With optB88-vdW//r2SCAN+rVV10, we obtain for the reaction [C4H9O3P]H* + MoF6 → [C4H9O3P]MoF5* + HF at a full inhibitor layer of butylphosphonic acid (bound by BuPO3H2 + OH* → PC4H10O3* + H2O; 3.4 per nm²) on amorphous SiO$_{2}$ with 4.1×10¹⁴ OH/cm² (slab cell with a surface area of 1.45 nm²) (remark: not checked against measurements; from a constrained structure, not a true saddle; one patch of a glass that a learned potential made; the products lie above the transition state; the slab has a lower form; the top may be a constrained point on the way into the layer) a transition-state energy relative to the separated reactants of 0.01 eV.